Calculated properties

compound, symmetry, system, functional, remark, result, lab value
ScGeS₃, "R3̄, no. 148", -, HSE06, -, theoretical least direct gap 2.11 eV, -
Mo₇B₂, "P4/mbm, no. 127", -, r²SCAN, -, net magnetic moment 0.0 μB/atom, -
Mn₇Fe₁₆O₃₂, "P1̄, no. 2", -, r2SCAN+U, -, shear modulus 67 GPa; Young's modulus 176 GPa, -
half-Heusler NbRuSb, "F4̄3m, no. 216", -, r²SCAN, -, formation energy -0.5 eV/atom, -
Ge₆AsTe₆Br₃, "R3m, no. 160", -, HSE06, -, theoretical least direct gap 1.07 eV; theoretical band gap with spin-orbit coupling 0.91 eV, -
Cs₂AgI, "Fm3̄m, no. 225", -, r²SCAN, -, bulk modulus 10 GPa, -
Ni₃In₂Bi₅, "I4/mmm, no. 139", -, r2SCAN+rVV10, -, density 10.57 g/cm³; energy above competing phases 222 meV/atom; cohesive energy 3.14 eV/atom; states at Fermi level 0.40 per eV per atom, -
CaScCCl, P63mc, -, "diffusion Monte Carlo on cohesion (with LDA's fixed nodes, against r2SCAN)", -, correction by diffusion Monte Carlo to the cohesive energy -0.22 eV per atom, -
RhPtInAs, "Pmc2₁, no. 26", -, "a learned potential, on a structure that the potential relaxed and DFT didn't", -, "volume by a learned potential, on a structure that it relaxed and DFT didn't 17.35 Å³ per atom; formation energy by a learned potential, on a structure that it relaxed and DFT didn't -0.434 eV per atom; energy above rivals by a learned potential, on a structure that it relaxed and DFT didn't 107 meV per atom", -
Ti3V2MoB12, P6/mmm, -, r²SCAN, -, shear modulus 251 GPa; Young's modulus 581 GPa, -
Cu3BeTe4, I-42m, (213) surface, r2SCAN+rVV10, -, surface energy 0.6 J/m2, -
Ni₂NbSi, "P6₃/mmc, no. 194", -, r²SCAN, -, formation energy -0.5 eV/atom, -
(001)-oriented KMn₄As₃ surface, "P4/mmm, no. 123", -, r²SCAN, -, surface energy 0.3 J/m2, -
anatase (TiO₂), -, -, r2SCAN+U, -, formation energy -3.3 eV/atom, "formation enthalpy = -3.246 eV/atom (anatase, 298 K)"
CaGd₂O₄, "Fd3̄m, no. 227", -, r²SCAN, -, formation energy -3.5 eV/atom, -
InHf₃N₅, "P1̄, no. 2", -, r²SCAN, -, density 10.16 g/cm³; energy above competing phases 53 meV/atom; cohesive energy 6.47 eV/atom, -
V₃SeF₇, "C2/c, no. 15", -, r2SCAN+U, -, shear modulus 29 GPa; Young's modulus 75 GPa, -
MnNiAs, Pnma, -, r²SCAN, -, net magnetic moment 1.3 μB/atom, -
Ba3SiO, Pnma, -, r2SCAN+rVV10, -, density 4.99 g/cm³; energy above competing phases -32 meV/atom; cohesive energy 4.32 eV/atom, -
Zn₃WO₆, "Pna2₁, no. 33", -, r²SCAN, -, formation energy -1.9 eV/atom, -
(001)-oriented SrMn₂Co₂Ga₂Ge₂ surface, "P4mm, no. 99", -, r²SCAN, -, surface energy 1.0 J/m2, -
BiCuO2, R-3m, -, r2SCAN+rVV10, -, density 7.43 g/cm³; energy above competing phases 165 meV/atom; cohesive energy 3.99 eV/atom, -
Nb₂Mn₂Si, "C2/m, no. 12", -, r²SCAN, the magnetic order is undecided, largest atomic moment 2.66 μB; magnetisation 0.00 T; size of the spin polarisation at Fermi level 0.00 %; lead of parallel spins over the best other order -49 meV per magnetic atom, -
(111)-oriented LuMnAsTe surface, "P4/nmm, no. 129", -, r2SCAN+rVV10, -, work function 4.0 eV, -